Computed values

IrSbS in #14; PET-MAD-S 1.6 (machine-learned potential); compression modulus 129 GPa
Cd3Mg2Se4Te in #44; MACE-MPA-0 (machine-learned potential); softest optical mode frequency at q = 0 (negative if unstable) 32.76 cm⁻¹
Mg2Ga2O5 in P63/mmc; HSE; calculated lowest direct band-gap energy E_dir 4.181 eV; directionally averaged hole effective mass (harmonic mean) 2.478 m_0; median optical transition energy 11.41 eV
GaBP2 in #160; r²SCAN; calculated lowest direct band-gap energy E_dir 1.122 eV
SnCdO2 in #74; r2SCAN+D3(BJ); enthalpy of formation -1.16 eV per atom
Ru3Mo2 in #156, at a pressure of 12 GPa; SCAN; density of states N(E) averaged over approximately E_F ± 0.2 eV 0.806 states/eV per atom
magnesium orthogermanate (Mg2GeO4) in #139, at a pressure of 16 GPa; HSE; electron effective mass m* 0.36 m_0
GaNaAs in #12; HSE; calculated band-gap energy 0.32 eV
MoScCa2O6 in #12; RPA@r2SCAN (remark: doubtful: it includes the strain energy of another functional's geometry); enthalpy of formation -3.00 eV per atom
VCu5 in Cmmm; PBEsol+DMFT; calculated band-gap energy 0.00 eV
MoTa2O8 in #35, biaxially strained by +1.6% in the (100) plane; r²SCAN; maximum first-shell bond length around oxygen 2.261 Å; ε_⊥ (normal to the (100) plane) -0.921 %
Sc5Ge3 in #193, ε_[1-100] = +2.4%, uniaxial; HSE; density of states N(E) averaged over approximately E_F ± 0.4 eV 0.428 states/eV per atom; E(ε) − E(0) 6.906 meV per atom; σ (uniaxial, tension positive) 4.497 GPa
Ga2Ir2Mg in #127, at a pressure of 6 GPa; GGA-PBEsol; calculated band-gap energy 0.00 eV
ordered Ta1.5Nb1.5In in #107; HSE; density of states N(E) averaged over approximately E_F ± 0.2 eV 0.418 states/eV per atom
SbB3P3As in #8; PET-OMat-S (machine-learned potential); enthalpy of formation 0.18 eV per atom
A15 triniobium aluminide in #223, ε_[001] = -1%, uniaxial; HISS; calculated band-gap energy 0.00 eV; vs experiment: unstrained Nb3Al (Pm-3n): band gap 0 eV (a metal, no gap)